First-principles data

- GeH4 on aminated monoclinic HfO2(001) bearing 3.8 nm⁻² bridging NH2 and 3.8 nm⁻² bridging OH, molecular adsorption, coverage 0.95 nm⁻²: RPBE-D3//r²SCAN+rVV10 (remark: not checked against measurements; the surface is metastable, as it has a lower form) E_ads (negative for stable adsorption) -0.33 eV
- acetylacetone (enol) adsorbed on bare tetragonal W2N(001), of the β-Mo2N type, molecular adsorption, coverage 0.68 nm⁻²: vdW-DF2 (remark: the same calculation in r2SCAN+rVV10 missed its lab check; the surface is metastable, as it has a lower form) E_ads (negative for stable adsorption) -2.45 eV